Computed values

- orthorhombic Li<sub>2</sub>GeO<sub>3</sub> (Cmc2<sub>1</sub>, No. 36), -0.5% isotropic strain within the (010) plane: PET-OMat-S+D3(BJ) (machine-learned potential) energy relative to the unstrained cell 0.243 meV/atom, mean in-plane stress, positive in tension -0.736 GPa